First-principles data

rhombohedral Co₄Ge₃Sn₃Te₆ [R-3]
functional: r²SCAN
bulk modulus K: 82 GPa

tetragonal Al₆HfZr [I4/mmm]
functional: r²SCAN
magnetization M: 0.00 μ_B/atom

Ba4Bi2Te [I-42d], temperature: 300
functional: Boltzmann equation in r2SCAN+rVV10
average κL at 300 K (BTE, r2SCAN): 1.00 W/(m·K)
lattice thermal conductivity along the least conductive direction at 300 K (BTE, r2SCAN): 0.98 W/(m·K)
anisotropy factor κ_lat(max)/κ_lat(min) at T = 300 K from the BTE with the r2SCAN meta-GGA: 1.06
r2SCAN Boltzmann-equation mean phonon linewidth relative to frequency at 300 K: 1.59 %
proportion of κL due to wave-like phonon tunnelling at 300 K (Boltzmann equation, r2SCAN): 14.23 %

Pb2TiO4 [P42/mbc]
functional: r2SCAN with independent particles and HSE06's gap, at 589 nm
Δn at 589 nm (for hν < direct Eg): 0.042
sub-direct-gap refractive index n(589 nm): 2.51

Na2Gd3VW4O20 [I-4]
functional: HSE06, on the structure from r2SCAN, of the electrons alone, at long wavelengths
refractive index: 1.951
Δn: 0.009

RhO2 [Pbcn]
functional: r2SCAN+rVV10
volume: 10.2 Å3/atom

rhombohedral Ca₂NbO₆Ti [R-3]
functional: r2SCAN+rVV10
magnetization M: 0.00 μ_B/atom

rhombohedral Br₂Cu₂Se₂Sn [R-3m]
functional: r2SCAN, with independent particles
extinction coefficient κ of the film at a wavelength of 193 nm: 1.35
film n at 193 nm: 2.10

LiNiSi [Pnma]
functional: r²SCAN
mass density: 3.99 g cm⁻³
signed distance to the hull of all other phases (positive above): 8 meV per atom
cohesive energy per atom: 4.07 eV atom⁻¹
electronic DOS g(EF): 0.31 per eV per atom

rhombohedral C₅Re₂W₄ [R3m]
functional: r²SCAN
formation energy: -0.09 eV atom⁻¹

hexagonal N₂NbTa [P-6]
functional: r²SCAN
formation energy: -1.36 eV atom⁻¹

tetragonal Bi₄Pd [P4/mmm]
functional: r2SCAN+rVV10
magnetization M: 0.00 μ_B/atom